With DFT (r2SCAN), we obtain for a neutral Sn-on-Au antisite (site 2 of 3) in Au5Cu3Sn8 in P-3m1 (48-atom cell, from the pure elements) (remark: doubtful) a formation energy of 1.3 eV.
With DFT (r2SCAN), we obtain for a neutral vacant Ti site (Va_Ti) (6-fold site) in rhombohedral Ti4C3Bi in R-3m (supercell size: 32 atoms, reference: pure elements) a formation energy of 6.7 eV.
With r²SCAN+rVV10, we obtain for a neutral vacant Pd site (Va_Pd) (12-fold site) in tetragonal CoPd5As in P4/mmm (supercell size: 28 atoms, reference: pure elements) (remark: doubtful: it includes the strain energy of another functional's geometry) a formation energy of 1.8 eV.
With DFT (r2SCAN), we obtain for a neutral Hf vacancy in HfTi3C2N2 in Pmmm (32-atom cell, from the pure elements) a formation energy of 6.8 eV.